First-principles data

Q: What does r²SCAN+D4 give for BiSbO<sub>2</sub>S (space group P2<sub>1</sub>/c)?
A: The crystallographic density D<sub>x</sub> is 6.74 g cm⁻³ and the formation energy ΔE<sub>cp</sub> relative to the most competing phases is 30 meV/atom.

Task: estimate the HSE06 result for SnBeAsP (space group Cc).
Answer: computed smallest valence-to-conduction band separation at the same k-point 1.54 eV, computed SOC-corrected band gap 1.33 eV, crystallographic density D<sub>x</sub> 4.65 g cm⁻³ and formation energy ΔE<sub>cp</sub> relative to the most competing phases 10 meV/atom